When the reaction CH2CH2I* → C2H4* + I* on Co(0001) is calculated with harmonic transition-state theory on RPBE//rev-vdW-DF2 (remark: no saddle, as the path falls straight to the products; a reactant or product has no intact minimum), the log10 of the reverse rate constant in s⁻¹ at 300 °C, per site at unit coverages is -4.2.
When the reaction Ir(C2H5)(CO)3* + H* → Ir(CO)3* + C2H6* on Ir(111) is calculated with harmonic transition-state theory on rev-vdW-DF2 (remark: this method missed its lab check on barriers; the barrier may be far too high, as the path may not begin at the reactant's lowest pose; only an estimate, as no saddle converged), the log10 of the reverse rate constant in s⁻¹ at 300 °C, per site at unit coverages is 2.6.
We ran harmonic transition-state theory on rev-vdW-DF2 on the reaction Al(CH3CH(CH2)CH3)3Cl* → Al(CH3CH(CH2)CH3)2Cl* + CH3CH(CH2)CH3* on Al-terminated Al3Ta(110) (remark: this method missed its lab check on barriers; a pose with a barely broken bond is lower; an earlier saddle may be higher; only an estimate, as no saddle converged; further bonds break past the saddle) and found that its log10 of the reverse rate constant in s⁻¹ at 300 °C, per site at unit coverages is 4.2.
When dissociation of adsorbed BBB into B2* and B* on Si-terminated NbSi₂(101̄2) is calculated with harmonic transition-state theory on rev-vdW-DF2 (remark: this method missed its lab check on barriers; the saddle has no imaginary mode on a rigid slab; the surface itself rearranges), the log10 of the reverse rate constant in s⁻¹ at 300 °C, per site at unit coverages is 8.7.
We ran harmonic transition-state theory on optB88-vdW//rev-vdW-DF2 on dissociation of adsorbed SiI₂CH₃ into SiICH₃* and I* on Si-terminated TaSi₂(101̄2) (remark: the same calculation in rev-vdW-DF2 missed its lab check on barriers; the surface itself rearranges) and found that its log10 of the reverse rate constant in s⁻¹ at 300 °C, per site at unit coverages is 8.5.
When the step Co(CH₃C(O)CHC(CH₂)O)* → Co* + CH₃C(O)CHC(CH₂)O* on the Al/Co-terminated CoAl(110) surface is calculated with harmonic transition-state theory on rev-vdW-DF2 (remark: this method missed its lab check on barriers; the program warned about an electronic state; the saddle has no imaginary mode on a rigid slab), the log10 of the reverse rate constant in s⁻¹ at 300 °C, per site at unit coverages is 8.5.
We ran harmonic transition-state theory on r2SCAN+rVV10//rev-vdW-DF2 on Ti(CH₃CH(CH₂)CH₃)F₃* → TiF₃* + CH₃CH(CH₂)CH₃* on the Al-terminated γ-TiAl(110) surface (remark: the same calculation in rev-vdW-DF2 missed its lab check on barriers; the energy of spin polarization is rev-vdW-DF2's; the slab's lower magnetic state isn't used) and found that its log10 of the reverse rate constant in s⁻¹ at 300 °C, per site at unit coverages is 10.6.
When the reaction Rh(EtCp)(chd)* → Rh(cyclo[CH2CHCHCHCHCH])(EtCp)* + H* on Rh(111) (chd: 1,3-cyclohexadiene) is calculated with harmonic transition-state theory on RPBE//rev-vdW-DF2, the log10 of the reverse rate constant in s⁻¹ at 300 °C, per site at unit coverages is 0.2 and the log10 γ at 300 °C, γ = reaction probability per gas-surface collision is -13.8.